- Ga<sub>5</sub>HfIr [No. 123]: GGA-PBEsol lowest zone-center optical phonon frequency (negative if imaginary) 77.98 cm⁻¹
- Cd<sub>4</sub>SSe<sub>2</sub>Te [No. 115]: PET-OMAD-S+D3(BJ) (machine-learned potential) lowest zone-center optical phonon frequency (negative if imaginary) 27.44 cm⁻¹
- Pb2YNbO6 [C2/m]: MACE-MPA-0 (machine-learned potential) lowest zone-center optical phonon frequency (negative if imaginary) -49.53 cm⁻¹
- NiPd<sub>5</sub> [No. 12]: EAM (force field) lowest zone-center optical phonon frequency (negative if imaginary) 86.60 cm⁻¹
- C8H12 [C2/c]: r2SCAN+D3(BJ) lowest zone-center optical phonon frequency (negative if imaginary) 52.36 cm⁻¹
- HgS<sub>4</sub>Zn<sub>3</sub> [No. 156], +2% biaxial strain in the (0001) plane, other dimensions held: GGA-PBEsol lowest zone-center optical phonon frequency (negative if imaginary) 31.85 cm⁻¹
- Fe<sub>2</sub>Pt<sub>5</sub>Zn [No. 139]: MACE-MPA-0 (machine-learned potential) lowest zone-center optical phonon frequency (negative if imaginary) 71.38 cm⁻¹
- Rb2CdTiO4 [I-4]: MACE-MPA-0 (machine-learned potential) lowest zone-center optical phonon frequency (negative if imaginary) 44.62 cm⁻¹